Simulation summary

RPBE on r2SCAN geometries predicts that Mg on Ru's site at the coherent twin boundary on (10-12) in Ru (space group P63/mmc) (remark: not checked against measurements; the reference site may not be converged) has a segregation energy (on the tighter site in the fault plane, negative if bound) of -0.110 eV and a segregation energy (on the lowest site near the fault, negative if bound) of -0.465 eV. ωB97M-V without VV10//ωB97X-D3(BJ) predicts that gaseous ZnMe(nBu) (name: butyl(methyl)zinc) (remark: not checked against measurements) has a mean static electronic polarizability of 13.5 Å³. r2SCAN+rVV10 predicts that the reaction [CHO2]* + HfCp(NMe2)3 → NMe2* + [CHO2]Hf(C5H5)(NMe2)2* (HfCp(NMe2)3 = (cyclopentadienyl)tris(dimethylamido)hafnium) at a full inhibitor layer of HCOOH (bound by HCOOH → CHO2* + ½ H2; 6.7 per nm²), less one molecule per cell, on clean copper (111) surface (A = 1.48 nm² per cell) (remark: not checked against measurements; an unconfirmed saddle) has a transition-state energy (relative to the separated reactants) of -0.55 eV and an activation barrier (from the adsorbed state) of 0.42 eV. LAK on r2SCAN geometries gives a Ga atom (bonded to 4 O at 1.83 to 1.86 Å) (the higher in coupling of 2 such) in amorphous InGaZnO4 (defect-free, quenched sample 1) (remark: such values missed their lab check; a learned potential made the glass) a quadrupole coupling C_Q of ⁷¹Ga of 8.4 MHz. B3LYP-D4/C-PCM with no outer waters gives the monoanion [MoO₃(C₂H₃O₂)]⁻ in water solution (tetrahedral, singlet, ligand bound by 1 carboxyl O; ligand, in any protonation state: acetate) a bond length from Mo to the ligand's carboxyl O of 1.977 Å and a bond length from Mo to oxo of 1.729 Å. PBE0-D3(BJ) predicts that the gas-phase reaction Ti(NEt2)(OMe)3 → Ti(NHEt)(OMe)3 + C2H4 has a magnitude of the transition state's imaginary frequency of 834 cm-1, a C-H distance in the transition state (breaking bond) of 1.733 Å, a N-C distance in the transition state (breaking bond) of 1.544 Å and a N-H distance in the transition state (forming bond) of 1.136 Å. transition-state theory on rev-vdW-DF2//r2SCAN+rVV10 gives the reaction [C2H3O2]* + MoO2Cl2 → Cl* + [C2H3O2]MoO2Cl* at a full inhibitor layer of acetic acid (bound by AcOH + OH* → C2H3O2* + H2O; 4.5 per nm²), less one molecule per cell, on hydroxylated monoclinic ZrO₂(1̄11) facet bearing 4.5 bridging OH groups per square nanometer (lateral cell area 1.33 nm², under 10 Pa of gas) (remark: not checked against measurements; from a constrained structure, not a true saddle; the constraint may raise the top; with estimated vibrations) a log10 of the rate constant of the reaction from the adsorbed state in s⁻¹ (400 °C) of 0.6. binary-encounter-Bethe (BEB) theory on Hartree-Fock orbitals with an ωB97M-V threshold predicts that gaseous InH(NH3) (name: amminehydridoindium) (remark: not checked against measurements) has a total electron-impact ionization cross section at 50 eV of 8.29 Å², a total electron-impact ionization cross section at 70 eV of 8.46 Å², a total electron-impact ionization cross section at 100 eV of 8.06 Å², a total electron-impact ionization cross section at 200 eV of 6.39 Å², a total electron-impact ionization cross section at 500 eV of 3.84 Å² and a total electron-impact ionization cross section at 1000 eV of 2.37 Å². PBE0-D3(BJ)//ωB97X-D3(BJ) predicts that gaseous Cu(CNMe) (name: (methyl isocyanide)copper) (remark: not checked against measurements) has a vertical ionization energy of 5.53 eV, an adiabatic ionization energy of 5.51 eV, an adiabatic electron affinity (the anion is in loosely held pieces) of 0.81 eV and an anion vertical detachment energy (the anion is in loosely held pieces) of 1.53 eV. DFT (PBEsol) predicts that polar orthorhombic (Pca21) Hf0.5Zr0.5O2 with Ti on 6.25% of the cation sites ((111) film at -1% biaxial strain, one quasi-random Hf15Zr15Ti2O64 cell) (remark: not checked against measurements) has a lattice constant a of 5.209 Å, a lattice constant b of 4.995 Å and a lattice constant c of 5.024 Å. hybrid DFT (HSE06) predicts that Fe2P-type GePt₂ (structure optimized with r2SCAN) has a ballistic conductance per area (across the (0001) plane) of 0.452 ×10¹⁵ S/m², a ballistic conductance per area (across the (10-10) plane) of 0.290 ×10¹⁵ S/m², a ballistic conductance per area (across the (11-20) plane) of 0.299 ×10¹⁵ S/m² and a ballistic conductance per area (across the (10-11) plane) of 0.409 ×10¹⁵ S/m². scalar-relativistic LDA predicts that an isolated neutral K–Cr atom pair (lowest-energy electronic solution found, vs. two non-interacting atoms) (remark: not checked against measurements) has an interaction energy (0.5 Å apart) of 901.3 eV, an interaction energy (0.6 Å apart) of 526.7 eV, an interaction energy (0.7 Å apart) of 300.3 eV, an interaction energy (0.8 Å apart) of 174.4 eV, an interaction energy (0.9 Å apart) of 109.5 eV and an interaction energy (1 Å apart) of 72.44 eV. rev-vdW-DF2 predicts that the conversion of Ni(CH₃CH(CH₃)NCHCNCH(CH₃)CH₃) to Ni plus CH₃CH(CH₃)NCHCNCH(CH₃)CH₃ (all adsorbed) on a NiSi₂(111) slab terminated by Si atoms (remark: this method puts whole depositions too far uphill) has a reaction energy (each species adsorbed separately) of -0.27 eV. r2SCAN on HSE06 geometries gives La on Al's site in alpha-Al2O3 (space group R-3c) (charge +2, spin 1, about C1 symmetry, nucleus: O with 3 Al at 1.87 to 1.95 Å, 1 O at 2.12 Å and 1 La at 2.22 Å, 2.12 Å from the atom with the most spin) a quadrupole coupling eQVzz/h of ¹⁷O of -4.30 MHz and a net spin on the atom (in its Voronoi cell) of 0.314 electrons. r2SCAN+rVV10 predicts that a C atom (in C3H9OSi; bonded to 3 H and O) of the adsorbed product of the step O-H* + SiMe3(OMe) → O-SiMe2(OMe)* + CH4 on amorphous SiO₂ surface with OH at an areal density of 4.1 nm⁻² (adsorbed at a surface density of 0.69 × 10¹⁴ per cm²) (remark: one small patch, and a learned potential made the glass; the surface is metastable, as it has a lower form; the product may have lower forms) has a bond length C-H of 1.09 Å, a bond length C-O of 1.43 Å and a height above the adsorbate-free surface's top heavy atom of -0.5 Å. r2SCAN+rVV10 predicts that an inhibitor layer of butylamine (bound by BuNH2 → C4H10N* + ½ H2) on clean tungsten (110) surface (grafting density 0.7 molecules/nm², 1.48 nm² simulation cell) (remark: this form may be reached only by further steps) has a mean length of the N-W bonds to the surface of 2.18 Å, a mean Bader charge of a molecule's largest adsorbed fragment of -0.55 e and a change in the cell's dipole moment from the uninhibited surface (positive if its positive end points outward) of 0.48 e Å. collision-limit rate theory on r2SCAN-D4//ωB97X-D3(BJ) predicts that the gas-phase ligand exchange MoBr4 + Al(CH3)2Cl → MoBr3Cl + Al(CH3)2Br (remark: not checked against measurements; no saddle was found, and the real rate may be far lower) has a log10 of an upper bound on the rate constant in cm³ molecule⁻¹ s⁻¹ (100 °C, high-pressure limit) of -10.2, a log10 of an upper bound on the rate constant in cm³ molecule⁻¹ s⁻¹ (200 °C, high-pressure limit) of -9.9, a log10 of an upper bound on the rate constant in cm³ molecule⁻¹ s⁻¹ (300 °C, high-pressure limit) of -9.8 and a log10 of an upper bound on the rate constant in cm³ molecule⁻¹ s⁻¹ (400 °C, high-pressure limit) of -9.7. RPBE at r2SCAN's lattice gives a native nitrogen interstitial (Nᵢ) in c-boron nitride (D_2d configuration, defect charge -1) a bond length N-N (at the defect) of 1.314 Å. harmonic transition-state theory on r2SCAN+rVV10//rev-vdW-DF2 gives the reaction CNH2* → CNH* + H* on Si-terminated C49-TiSi2(021) (axes a < c < b) (remark: the same calculation in rev-vdW-DF2 missed its lab check on barriers) a log10 of the forward rate constant in s⁻¹ (200 °C) of 2.8, a log10 of the forward rate constant in s⁻¹ (300 °C) of 4.7, a log10 of the forward rate constant in s⁻¹ (400 °C) of 6.0 and a log10 of the backward rate constant in s⁻¹ (300 °C, per site at unit coverages) of 2.4. HSE06-D3(BJ)//r2SCAN+rVV10 gives the etch step (*Ge)2(*GeCl)SiCl + HCl(g) → (*Ge)(*GeCl)SiCl2 + *GeH (HCl breaking the Si-Ge back bond; Ge in place of three of the site's Si neighbours) on Cl-Si(100) surface (2×1, 1 Cl on each dimer atom) (simulation cell of 1.18 nm²) (remark: its k-points omit Γ, so the gap may be too wide) a computed gap of the thin slab with its surface states (before the step) of 1.95 eV, a highest occupied level of the slab (before the step, relative to vacuum) of -6.55 eV, a lowest unoccupied level of the slab (before the step, relative to vacuum) of -4.60 eV, a computed gap of the thin slab with its surface states (at the transition state) of 1.95 eV and a computed gap of the thin slab with its surface states (with the products adsorbed) of 2.03 eV. ωB97M-V/SMD//B3LYP-D4 gives the aqueous cleavage of the Si-N bond of Si(NH2)2(OH)-NHSiH3 (a cluster model of silicon nitride) by HO2⁻ (keeping its O-O bond) (1 M etchant, 3 more waters treated explicitly, associative channel) (remark: this method missed its lab check; ωB97M-V's Si-N barriers are far below those from measured etch rates) a gas-phase electronic part of the Gibbs energy barrier at 25 °C of 20.4 kJ/mol, a continuum solvation part of the Gibbs energy barrier at 25 °C of -41.6 kJ/mol, a zero-point part of the Gibbs energy barrier at 25 °C of 14.1 kJ/mol, a thermal enthalpy part of the Gibbs energy barrier at 25 °C of -1.6 kJ/mol and an entropic (-TΔS) part of the Gibbs energy barrier at 25 °C of 54.2 kJ/mol. LAK on r2SCAN geometries gives an In atom (neighbours O at 2.09, 2.16, 2.18, 2.24 and 2.34 Å; H at 2.20 Å; nearest metal Zn at 2.91 Å; 2.09 Å from the defect) at an O vacancy holding one H (charge 0; as H on metal; the missing O was bonded to 1 In, 1 Ga and 2 Zn; nearest metals Zn at 1.9 Å, Ga at 2.0 Å, In at 2.1 Å, Zn at 2.3 Å and Zn at 3.4 Å) in amorphous In-Ga-Zn oxide (In:Ga:Zn = 1:1:2) (remark: a learned potential made the glass; it may ionize in a larger cell; this form is never the stable one in HSE06) a net s spin on the atom (in its PAW sphere) of 0.003 electrons, a net p spin on the atom (in its PAW sphere) of 0.002 electrons and a net d spin on the atom (in its PAW sphere) of 0.001 electrons. ωB97X-D3(BJ) predicts that the gas-phase abstraction Cu(acac)2 + H → Cu(CH3C(O)CHC(CH2)O)(acac) + H2 (acac: acetylacetonate) has a C-H distance (reacting bond in the first reactant) of 1.10 Å, a C-H Mayer bond order (reacting bond in the first reactant) of 0.95, a Hirshfeld charge on the Cu in the first reactant of 0.65 e and a Hirshfeld charge on the C at the reaction site in the first reactant of -0.11 e. hybrid DFT (HSE06) predicts that free-standing 1T-PtSe₂ monolayer with P at the Se site (remark: such sites, shapes and spins missed their lab check) has a net spin moment (charge +1) of 0.0 μB, a distance from the P atom to its nearest neighbour, Pt (charge +1) of 2.26 Å, a Bader charge of the P atom (charge +1) of 0.47 e, a net spin moment (charge 0) of 1 μB, a distance from the P atom to its nearest neighbour, Pt (charge 0) of 2.32 Å and a Bader charge of the P atom (charge 0) of 0.32 e.